Computed values

LAK on r2SCAN geometries run on amorphous InGaZnO4 of low density (4.75 g/cm³), O atom (bonded to 1 In, 1 Ga and 1 Zn; 3.52 Å from the defect) at interstitial H (charge +1; as a hydroxyl; nearest metals Ga at 2.5 Å, Ga at 2.5 Å, Zn at 2.6 Å, In at 2.9 Å and In at 3.2 Å) (remark: such values missed their lab check; a learned potential made the glass; the structure isn't a minimum in HSE06) finished: quadrupole coupling C_Q of ¹⁷O = 4.77 MHz
DFT (r2SCAN) run on amorphous InGaO_x (In/Ga = 1/1), O atom (neighbours Ga at 1.82 Å (which has 4 O), In at 2.10 Å (3 O), In at 2.13 Å (5 O); 2.24 Å from the defect) at an O vacancy holding one H (charge -1; as H on metal; the missing O was bonded to 2 In and 1 Ga; nearest metals Ga at 1.7 Å, In at 2.3 Å, In at 2.4 Å, Ga at 3.1 Å and In at 3.2 Å) (remark: such values missed their lab check; a learned potential made the glass; metals trap two of the electrons, and in HSE06 such forms are almost never as stable as charge +1) finished: quadrupole coupling C_Q of ¹⁷O = 4.67 MHz, field-gradient asymmetry η = 0.27
DFT (r2SCAN) run on amorphous InGaO_x (In/Ga = 1/2), O atom (bonded to 2 In and 2 Ga; 2.73 Å from the defect) at an O vacancy holding two H (charge 0; as two H on metals; the missing O was bonded to 4 Ga; nearest metals Ga at 1.6 Å, Ga at 2.1 Å, Ga at 2.3 Å, Ga at 2.3 Å and Ga at 3.2 Å) (remark: such values missed their lab check; a learned potential made the glass) finished: quadrupole coupling C_Q of ¹⁷O = -1.70 MHz, field-gradient asymmetry η = 0.22
DFT (r2SCAN) run on amorphous InGaZnO_x (In/Ga/Zn molar ratio 1/1/4), O atom (bonded to 1 In, 1 Ga and 1 Zn; 2.84 Å from the defect) at an O vacancy holding one H (charge +1; as H on metal; the missing O was bonded to 2 Ga and 1 Zn; nearest metals Zn at 1.9 Å, Ga at 1.9 Å, Ga at 1.9 Å, Ga at 3.2 Å and Ga at 3.4 Å) (remark: such values missed their lab check; a learned potential made the glass) finished: quadrupole coupling C_Q of ¹⁷O = 5.34 MHz, field-gradient asymmetry η = 0.24
HSE06 on r2SCAN geometries run on amorphous InGaZnO_x (In/Ga/Zn molar ratio 2/1/1), O atom (bonded to 3 In at 2.11 to 2.21 Å), defect-free, quenched sample 7 (remark: such values missed their lab check; a learned potential made the glass) finished: quadrupole coupling C_Q of ¹⁷O = 6.23 MHz
DFT (r2SCAN) run on amorphous InGaZnO_x (In/Ga/Zn molar ratio 1/1/2), O atom (bonded to 1 In, 1 Ga and 1 Zn; 3.41 Å from the defect) at an O vacancy (charge 0; the missing O was bonded to 1 In and 2 Zn; nearest metals In at 1.8 Å, Zn at 1.8 Å, Zn at 2.2 Å, Zn at 2.8 Å and In at 3.4 Å) (remark: such values missed their lab check; a learned potential made the glass) finished: quadrupole coupling C_Q of ¹⁷O = 3.61 MHz, field-gradient asymmetry η = 0.81
LAK on r2SCAN geometries run on amorphous InGaZnO_x (In/Ga/Zn molar ratio 2/2/1), O atom (bonded to 1 Ga and 2 Zn; 3.99 Å from the defect) at interstitial H (charge +1; as a hydroxyl; nearest metals Ga at 2.3 Å, Ga at 2.5 Å, Zn at 2.6 Å, In at 2.7 Å and Zn at 3.2 Å) (remark: such values missed their lab check; a learned potential made the glass) finished: quadrupole coupling C_Q of ¹⁷O = 4.74 MHz
LAK on r2SCAN geometries run on amorphous InGaO_x (In/Ga = 2/1), O atom (bonded to 2 In and 2 Ga at 1.92 to 2.26 Å), defect-free, quenched sample 2 (remark: such values missed their lab check; a learned potential made the glass) finished: quadrupole coupling C_Q of ¹⁷O = 1.70 MHz
HSE06 on r2SCAN geometries run on amorphous In-Ga-Zn oxide (In:Ga:Zn = 3:1:2), O atom (bonded to 2 In and 1 Ga; 2.96 Å from the defect) at an O vacancy holding two H (charge +2; as one H on metal and a hydroxyl; the missing O was bonded to 4 In; nearest metals In at 2.0 Å, In at 2.2 Å, In at 2.3 Å, In at 2.5 Å and Ga at 3.5 Å) (remark: such values missed their lab check; a learned potential made the glass; includes a lasting rearrangement of the glass) finished: quadrupole coupling C_Q of ¹⁷O = 4.86 MHz
DFT (r2SCAN) run on amorphous In-Ga-Zn oxide (In:Ga:Zn = 1:3:6), O atom (bonded to 2 Ga and 1 Zn; 3.93 Å from the defect) at interstitial H (charge +1; as a hydroxyl; nearest metals Zn at 2.4 Å, Zn at 2.5 Å, Zn at 2.5 Å, Zn at 2.6 Å and Ga at 2.8 Å) (remark: such values missed their lab check; a learned potential made the glass) finished: quadrupole coupling C_Q of ¹⁷O = 5.53 MHz, field-gradient asymmetry η = 0.38
LAK on r2SCAN geometries run on amorphous In-Ga-Zn oxide (In:Ga:Zn = 3:1:1), O atom (bonded to 4 In; to 3 In without the defect; 3.36 Å from the defect) at interstitial H (charge -1; as a hydroxyl; nearest metals In at 2.7 Å, In at 2.8 Å, In at 2.9 Å, Ga at 2.9 Å and Zn at 3.1 Å) (remark: such values missed their lab check; a learned potential made the glass; it may ionize in a larger cell; metals trap two of the electrons, and in HSE06 such forms are almost never as stable as charge +1; includes a lasting rearrangement of the glass) finished: quadrupole coupling C_Q of ¹⁷O = -1.85 MHz
HSE06 on r2SCAN geometries run on amorphous InGaZnO_x (In/Ga/Zn molar ratio 1/3/2), O atom (bonded to 2 In and 1 Ga; 2.58 Å from the defect) at an O vacancy holding one H (charge -1; as H on metal; the missing O was bonded to 1 In and 2 Ga; nearest metals Ga at 1.8 Å, Ga at 2.0 Å, Ga at 2.8 Å, In at 3.0 Å and Zn at 3.3 Å) (remark: such values missed their lab check; a learned potential made the glass; metals trap two of the electrons, and in HSE06 such forms are almost never as stable as charge +1; includes a lasting rearrangement of the glass) finished: quadrupole coupling C_Q of ¹⁷O = 6.13 MHz
r2SCAN with semicore states run on amorphous InGaZnO_x (In/Ga/Zn molar ratio 4/2/3), O atom (bonded to 2 In and 1 Ga at 1.86 to 2.10 Å), defect-free, quenched sample 3 (remark: such values missed their lab check; a learned potential made the glass) finished: quadrupole coupling C_Q of ¹⁷O = 6.32 MHz
DFT (r2SCAN) run on amorphous InGaZnO_x (In/Ga/Zn molar ratio 10/1/1), O atom (bonded to 4 In; 2.58 Å from the defect) at interstitial H (charge -1; as a hydroxyl; nearest metals Zn at 2.5 Å, In at 2.6 Å, In at 2.6 Å, In at 3.0 Å and In at 3.3 Å) (remark: such values missed their lab check; a learned potential made the glass; it may ionize in a larger cell; metals trap two of the electrons, and in HSE06 such forms are almost never as stable as charge +1) finished: quadrupole coupling C_Q of ¹⁷O = 1.64 MHz, field-gradient asymmetry η = 0.46
HSE06 on r2SCAN geometries run on amorphous In₂O₃, O atom (bonded to 3 In; 2.96 Å from the defect) at an O vacancy holding one H (charge +1; as H on metal; the missing O was bonded to 4 In; nearest metals In at 2.2 Å, In at 2.2 Å, In at 2.4 Å, In at 2.6 Å and In at 3.6 Å) (remark: such values missed their lab check; a learned potential made the glass; includes a lasting rearrangement of the glass) finished: quadrupole coupling C_Q of ¹⁷O = 3.20 MHz
DFT (r2SCAN) run on amorphous InGaZnO_x (In/Ga/Zn molar ratio 2/1/2), O atom (bonded to 2 In and 1 Zn at 1.87 to 2.11 Å), defect-free, quenched sample 1 (remark: such values missed their lab check; a learned potential made the glass) finished: quadrupole coupling C_Q of ¹⁷O = 4.66 MHz, field-gradient asymmetry η = 0.38
HSE06 on r2SCAN geometries run on amorphous InGaZnO_x (In/Ga/Zn molar ratio 5/1/3), O atom (bonded to 3 In and 1 Zn; 2.69 Å from the defect) at interstitial H (charge +1; as a hydroxyl; nearest metals Zn at 2.4 Å, In at 2.5 Å, In at 2.8 Å, In at 3.0 Å and In at 3.1 Å) (remark: such values missed their lab check; a learned potential made the glass) finished: quadrupole coupling C_Q of ¹⁷O = 2.11 MHz
LAK on r2SCAN geometries run on amorphous InZnO_x (In/Zn = 5/1), O atom (bonded to 4 In at 2.11 to 2.25 Å), defect-free, quenched sample 2 (remark: such values missed their lab check; a learned potential made the glass) finished: quadrupole coupling C_Q of ¹⁷O = 1.27 MHz
LAK on r2SCAN geometries run on amorphous GaZnO_x (Ga/Zn = 2/1), O atom (bonded to 3 Ga; to 3 Ga and 1 Zn without the defect; 3.31 Å from the defect) at an O vacancy (charge 0; the missing O was bonded to 1 Ga and 2 Zn; nearest metals Zn at 1.3 Å, Ga at 1.8 Å, Zn at 2.8 Å, Ga at 3.0 Å and Zn at 3.1 Å) (remark: such values missed their lab check; a learned potential made the glass; includes a lasting rearrangement of the glass) finished: quadrupole coupling C_Q of ¹⁷O = 3.11 MHz
LAK on r2SCAN geometries run on amorphous InZnO_x (In/Zn = 1/3), O atom (bonded to 1 In and 3 Zn; 3.37 Å from the defect) at an O vacancy (charge +2; the missing O was bonded to 3 In and 1 Zn; nearest metals In at 2.0 Å, In at 2.2 Å, In at 2.6 Å, Zn at 2.8 Å and Zn at 2.9 Å) (remark: such values missed their lab check; a learned potential made the glass; includes a lasting rearrangement of the glass; the sign means little, as η is near 1) finished: quadrupole coupling C_Q of ¹⁷O = -3.76 MHz
HSE06 on r2SCAN geometries run on amorphous InGaZnO_x (In/Ga/Zn molar ratio 5/1/6), O atom (bonded to 2 In and 1 Zn at 1.93 to 2.13 Å), defect-free, quenched sample 4 (remark: such values missed their lab check; a learned potential made the glass) finished: quadrupole coupling C_Q of ¹⁷O = 4.57 MHz
HSE06 on r2SCAN geometries run on amorphous GaZnO_x (Ga/Zn = 5/1), O atom (bonded to 3 Ga; 3.48 Å from the defect) at an O vacancy (charge 0; the missing O was bonded to 3 Ga; nearest metals Ga at 1.4 Å, Ga at 1.5 Å, Ga at 2.1 Å, Ga at 3.2 Å and Ga at 3.3 Å) (remark: such values missed their lab check; a learned potential made the glass; the sign means little, as η is near 1) finished: quadrupole coupling C_Q of ¹⁷O = 4.15 MHz